Computed values

a-InGaZnO4 with 6.9 surface OH sites per nm², band of the O-H stretch of OH bonded to two Zn (the lower in wavenumber of 2 such; one mode per cell), A_cell = 1.2 nm² by r2SCAN+rVV10 (remark: such values missed their lab check in r2SCAN+rVV10; one small patch, and a learned potential made the glass) -> harmonic wavenumber 3763 cm-1, anharmonic wavenumber (Morse estimate) 3574 cm-1, harmonic wavenumber with D in place of H 2740 cm-1
silicon(IV) oxide, O primary knock-on atom (PKA), α-quartz type, PKA coordinated by 2 Si, 180-atom supercell, 0 K, recoil direction [0.1 0.09 -0.19 1], 54° from the direction to a bonded neighbor, impact parameter 1.3 Å with the Si atom 1.0 Å ahead, PKA energy 15.7 eV, single trajectory by r2SCAN molecular dynamics -> potential energy over the perfect crystal's (at 27.39 fs) 11.92 eV, potential energy over the perfect crystal's (at 41.02 fs) 13.04 eV, potential energy over the perfect crystal's (at 62.54 fs) 11.14 eV, potential energy over the perfect crystal's (at 92.5 fs) 11.84 eV, potential energy over the perfect crystal's (at 141.25 fs) 11.02 eV, potential energy over the perfect crystal's (at 208.75 fs) 10.76 eV